Computed values

* Nb₅CN₄ (I4/m, #87): PET-OMat-S (machine-learned potential) volume 11.2 Å³ per atom
* Pb₂ZrTiO₆ (Amm2, #38): MACE-MPA-0 (machine-learned potential) (remark: doubtful: it relaxed to a cell whose proportions differ from the given one's by over 8%) volume 14.9 Å³ per atom
* Al₂CO (P6̄m2, #187): r2SCAN volume 10.4 Å³ per atom
* ThRu₂Ge₂ (I4/mmm, #139): PET-OMat-S (machine-learned potential) volume 18.5 Å³ per atom
* ZrMoN₂ (P6̄m2, #187): PET-MAD-S 1.6 (machine-learned potential) volume 11.1 Å³ per atom
* ordered Ta₀.₅Nb₀.₅N (P6̄m2, #187): PBE volume 10.7 Å³ per atom
* ordered W₀.₂Mo₀.₈ (Fmmm, #69): PBEsol volume 15.4 Å³ per atom
* HfZrCl8 (P2): optB88-vdW volume 26.8 Å³ per atom